Simulation summary

PBEsol ΔSCF on r2SCAN geometries predicts that Au on Ga's site in InGaZnO4 [P2/m] (Ga and Zn ordered in rows, charge 0, atom: O with 2 Zn at 1.91 Å and 1 Ga at 1.92 Å, 2.5 Å from the defect) (remark: such values missed their lab check) has a ΔEB(O 1s) relative to the same site in the perfect lattice of -0.84 eV and an O 1s core-level shift with respect to the site-averaged pristine bulk value of -0.74 eV.